First-principles data

Crystal & Case & Functional & Remark & Voronoi spin population of the atom [electrons] \\
\hline
silicon-I & substitutional Fe impurity, charge +1, spin 3/2, about Cs symmetry, nucleus: Si with 4 Si at 2.36 to 2.37 Å, 5.98 Å from the atom with the most spin, mean of 2 alike & DD-PBE0 on HSE06 geometries & not fully relaxed; may be spin-contaminated; not a gapped ground state in this method; sensitive to the k-mesh & -0.013 \\